First-principles data

[HSEsol] W2Mo2S5Te3 (P3m1), Sc substituting for W (next to 6 S), 1 in 6: computed ε(lowest unoccupied) − ε(highest occupied) = 0.000 eV
[r2SCAN] Ti-Ta-Co-Al compound Ti2TaCo8Al (Pmm2) (remark: doubtful): density of states within about 0.4 eV of the Fermi energy = 0.953 states/eV per atom, largest on-site spin moment = 1.480 μB
[LDA] Ag-Ga-Al compound AgGa3Al (P63mc), neutral v_Ga center (next to 3 Al and 9 Ga), supercell size: 40 atoms: density of states within about 0.4 eV of the Fermi energy = 0.358 states/eV per atom
[PBEsol] ScBr3 (scandium bromide), Se_Br center in a sheet, 16.7% Se substitution (remark: doubtful): conduction band minimum below the vacuum level = 6.26 eV